First-principles data

scalar-relativistic CCSD(T) predicts that the H + Sn system (two neutral atoms in free space) (lowest state found, E(AB) − E(A) − E(B)) (remark: not checked against measurements) has an interaction energy at a separation of 0.25 Å of 660.8 eV, an interaction energy at a separation of 0.3 Å of 447.8 eV, an interaction energy at a separation of 0.35 Å of 310.1 eV, an interaction energy at a separation of 0.4 Å of 219.0 eV, an interaction energy at a separation of 0.45 Å of 157.9 eV and an interaction energy at a separation of 0.5 Å of 116.4 eV.
scalar-relativistic MP2 gives an isolated pair of neutral He and Sb atoms (lowest electronic state found, relative to the separate atoms) (remark: not checked against measurements) an interaction energy at a separation of 0.1 Å of 6847.7 eV, an interaction energy at a separation of 0.125 Å of 4729.3 eV, an interaction energy at a separation of 0.15 Å of 3449.6 eV, an interaction energy at a separation of 0.2 Å of 2057.9 eV, an interaction energy at a separation of 0.25 Å of 1332.3 eV and an interaction energy at a separation of 0.3 Å of 893.0 eV.
scalar-relativistic r2SCAN gives an isolated pair of neutral S and Lu atoms (lowest electronic state found, relative to the separate atoms) (remark: not checked against measurements) an interaction energy at a separation of 2 Å of -4.675 eV.
scalar-relativistic LDA gives an isolated pair of neutral Br and Tc atoms (lowest electronic state found, relative to the separate atoms) (remark: not checked against measurements) an interaction energy at a separation of 2.2 Å of -4.131 eV.